DFT results

* added Sb atom in a-Si3N4, charge state q = +3, electron chemical potential at midgap, average over the cells' most stable sites: HSE06 on r2SCAN geometries (remark: not checked against measurements; a learned potential made the glass; the guest binds to a flaw of the glass in some cells) solution energy (against a free Sb atom) 2.13 eV
* added Rh atom in a-Mo2C, seeded in the largest open-volume sites and relaxed, site-averaged: PBEsol on r2SCAN geometries (remark: not checked against measurements; a learned potential made the glass) solution energy (against bulk Rh) 0.68 eV